When the point defect Sb_{Si} in langasite-type Sr3Fe3Si2NbO14 (1-in-6 replacement) is calculated with BEEF-vdW (remark: not the ground state; doubtful: it includes the strain energy of another functional's geometry), the substitution energy is 5.74 eV.